Simulation summary

GAM run on LiIrS2 (P-3m1) (remark: without LO-TO splitting) finished: maximum zone-center phonon frequency (no LO-TO splitting) = 318 1/cm
vdW-DF3-opt2 run on MgSc2Se4 (R-3m) (remark: without LO-TO splitting) finished: maximum zone-center phonon frequency (no LO-TO splitting) = 350 1/cm
MACE-MPA-0 (machine-learned potential) run on RuPt (P4/nmm) (remark: without LO-TO splitting) finished: maximum zone-center phonon frequency (no LO-TO splitting) = 190 1/cm
PET-OMat-S (machine-learned potential) run on Ta4NiCo (I422) (remark: without LO-TO splitting) finished: maximum zone-center phonon frequency (no LO-TO splitting) = 313 1/cm
AM05 run on SSc2 (P4/nmm) (remark: without LO-TO splitting) finished: maximum zone-center phonon frequency (no LO-TO splitting) = 366 1/cm
SOGGA run on AgLaSb2Zn (P3m1) (remark: without LO-TO splitting) finished: maximum zone-center phonon frequency (no LO-TO splitting) = 174 1/cm
r2SCAN run on ordered In0.5Ga2.5BAs4 (R3m) (remark: without LO-TO splitting) finished: maximum zone-center phonon frequency (no LO-TO splitting) = 625 1/cm
r2SCAN run on ordered In0.25Al0.75P0.5Sb0.5 (Cm), +2% biaxial strain in (001), no Poisson relaxation (remark: without LO-TO splitting) finished: maximum zone-center phonon frequency (no LO-TO splitting) = 399 1/cm
PBEsol run on BCuGaNaO4 (I-4), with the lattice vectors of CuAgGaBO4 (remark: without LO-TO splitting) finished: maximum zone-center phonon frequency (no LO-TO splitting) = 845 1/cm
rVV10 run on TeAsCl (P63mc), -1.2% uniaxial strain along [1-100] (remark: without LO-TO splitting) finished: maximum zone-center phonon frequency (no LO-TO splitting) = 247 1/cm
PBEsol run on paraelectric Al2BaO4, under +3.6% shear between [1-100] and [0001] (remark: without LO-TO splitting) finished: maximum zone-center phonon frequency (no LO-TO splitting) = 926 1/cm
PBEsol run on HfSi2C3 (P3m1) (remark: without LO-TO splitting) finished: maximum zone-center phonon frequency (no LO-TO splitting) = 893 1/cm
PBEsol run on BGaTi3 (Pm-3m) (remark: without LO-TO splitting) finished: maximum zone-center phonon frequency (no LO-TO splitting) = 734 1/cm
PBEsol run on CoHfNiSi2 (I-4m2) (remark: without LO-TO splitting) finished: maximum zone-center phonon frequency (no LO-TO splitting) = 510 1/cm
WC run on CaLiSn (I4/mmm) (remark: without LO-TO splitting) finished: maximum zone-center phonon frequency (no LO-TO splitting) = 394 1/cm
HSE06 run on CoNPdPt2 (P4/mmm) (remark: doubtful; without LO-TO splitting) finished: maximum zone-center phonon frequency (no LO-TO splitting) = 617 1/cm
r2SCAN run on Ti3Mn2Fe (P4/mmm), -1.5% biaxial strain in the (001) plane (remark: doubtful; without LO-TO splitting) finished: maximum zone-center phonon frequency (no LO-TO splitting) = 317 1/cm
PET-MAD-S 1.6 (machine-learned potential) run on RhGaS (Pmn21), -2% uniaxial strain along [010] (remark: without LO-TO splitting) finished: maximum zone-center phonon frequency (no LO-TO splitting) = 382 1/cm
PBEsol run on Al5N4P (Imm2) (remark: without LO-TO splitting) finished: maximum zone-center phonon frequency (no LO-TO splitting) = 744 1/cm
PBEsol run on Ag2CdSe4 (I41/a), under 8 GPa pressure (remark: without LO-TO splitting) finished: maximum zone-center phonon frequency (no LO-TO splitting) = 244 1/cm
r2SCAN run on AgPtTi4 (P4/mmm) (remark: without LO-TO splitting) finished: maximum zone-center phonon frequency (no LO-TO splitting) = 321 1/cm
SevenNet-l3i5 (machine-learned potential) run on Al3CoGe2Sc3 (P-62m), +0.5% biaxial strain parallel to (10-10) (remark: without LO-TO splitting) finished: maximum zone-center phonon frequency (no LO-TO splitting) = 377 1/cm
r2SCAN run on AuHfPt2 (I4/mmm), +1% biaxial strain parallel to (001) (remark: without LO-TO splitting) finished: maximum zone-center phonon frequency (no LO-TO splitting) = 147 1/cm
CHGNet 0.3.0 (machine-learned potential) run on Co5Pd (P-3m1), under 10 GPa pressure (remark: without LO-TO splitting) finished: maximum zone-center phonon frequency (no LO-TO splitting) = 270 1/cm